DFT results

Pt<sub>4</sub>Ni<sub>3</sub>Al<sub>2</sub> (C2/m) was studied in DFT-r2SCAN, where its DOS within ~0.4 eV of E<sub>F</sub> equals 0.966 states/eV per atom. Within DFT-PBEsol, SrIrRhO<sub>6</sub> (P312) is found to have a DOS within ~0.4 eV of E<sub>F</sub> of 0.654 states/eV per atom, a spin polarization near the Fermi level of 10.69 %, a maximum atom-resolved spin moment of 0.540 μB and a mixing enthalpy with respect to P-31m SrIr<sub>2</sub>O<sub>6</sub> and P-31m SrRh<sub>2</sub>O<sub>6</sub> of -24.91 meV atom⁻¹. Within DFT-PBEsol, ZrCo4Au (F-43m) is found to have a DOS within ~0.4 eV of E<sub>F</sub> of 1.263 states/eV per atom, a spin polarization near the Fermi level of -64.50 % and a maximum atom-resolved spin moment of 1.338 μB. Within HSE12s, Ca<sub>2</sub>Pd<sub>4</sub>Ga<sub>3</sub>Sn (P-4m2) is found to have a DOS within ~0.4 eV of E<sub>F</sub> of 0.389 states/eV per atom. Al<sub>27</sub>Cu<sub>2</sub>Ni<sub>16</sub> (Cm) (pair in the middle configuration) was studied in DFT-r2SCAN, where its DOS within ~0.4 eV of E<sub>F</sub> equals 0.236 states/eV per atom and its pairwise interaction energy ΔE<sub>int</sub> (positive = repulsive) equals 0.008 eV. Within DFT-r2SCAN, Ba<sub>3</sub>SrAs (R-3m) is found to have a DOS within ~0.4 eV of E<sub>F</sub> of 1.025 states/eV per atom. Within DFT-r2SCAN, Y<sub>2</sub>MnGa<sub>3</sub> (P6<sub>3</sub>/mmc) is found to have a DOS within ~0.4 eV of E<sub>F</sub> of 0.547 states/eV per atom, a spin polarization near the Fermi level of 7.48 % and a maximum atom-resolved spin moment of 3.823 μB. A neutral Ru vacancy defect in Sc<sub>3</sub>Ru<sub>2</sub>Ir (P4/mmm) (24-atom simulation cell) was studied in TM, where its DOS within ~0.4 eV of E<sub>F</sub> equals 0.590 states/eV per atom. Within MS-PBEl, a neutral Ta antisite on the W site (14-fold site) in HfTa<sub>5</sub>W<sub>6</sub> (C2/m) (24-atom simulation cell) is found to have a DOS within ~0.4 eV of E<sub>F</sub> of 0.900 states/eV per atom. A neutral N interstitial in YNb<sub>2</sub>Fe<sub>2</sub> (I4/mmm) (25-atom simulation cell) was studied in r2SCAN+rVV10, where its DOS within ~0.4 eV of E<sub>F</sub> equals 0.699 states/eV per atom. Within HISS, a neutral Sn vacancy defect (site 2 of 2) in TaSn<sub>4</sub>Se<sub>10</sub> (P-3m1) (45-atom simulation cell) (remark: doubtful: the cells may differ in a second way, such as a distortion that only some of them made, so their differences needn't come from the stated change) is found to have a DOS within ~0.4 eV of E<sub>F</sub> of 0.071 states/eV per atom. Within DFT (LDA), La<sub>6</sub>AsP<sub>2</sub>Se<sub>3</sub> (C2/m) is found to have a DOS within ~0.4 eV of E<sub>F</sub> of 0.354 states/eV per atom.